- polar o-phase (Pca21) Hf₀.₅Zr₀.₅O₂ (001) film with 6 layers of metal ions and vacuum on both sides, polar axis c, Hf and Zr in alternate planes, with 1 × (O replaced by NH) on each face per 26 Å² cell, faces named by its polarization as cut: PBEsol on r2SCAN+rVV10 geometries (remark: not checked against measurements; the film left that phase as it relaxed, and what it became depends on the search) excess energy normalised to surface area, averaged over both sides, taking the crystal and free NH₃ and H₂O at 0 K as zero 2.071 J/m², energy measured from bulk monoclinic (P21/c) and reservoirs of free NH₃ and H₂O at 0 K 625.6 meV per cation
- a free-standing (011) film of 8 cation layers cut from polar orthorhombic (Pca21) ZrO2, polar axis c, with 2 × (O replaced by 2 F) on each face per 38 Å² cell: r2SCAN+rVV10 (remark: not checked against measurements; includes the effect of the field from its faces' net charge; it may have no barrier to the lower form; only metastable) excess energy normalised to surface area, averaged over both sides, taking the crystal and free HF and H₂O at 0 K as zero -0.171 J/m², energy measured from bulk monoclinic (P21/c) and reservoirs of free HF and H₂O at 0 K -15.8 meV per cation, ΔE above the lowest-energy configuration found for the same film 11 meV per cation
- m-HfO₂ (111) slab in vacuum (P21/c, 2 cation layers), lateral cell dimensions optimized, as-cut areas used, no adsorbates: HSE06 on r2SCAN+rVV10 geometries (remark: not checked against measurements; the film left that phase as it relaxed, and what it became depends on the search) slab energy in excess of the bulk crystal divided by the total area of both surfaces 0.899 J/m², ΔE_tot w.r.t. the bulk P21/c phase 682.0 meV per cation, abs. face-to-face vacuum-level offset 0.00 eV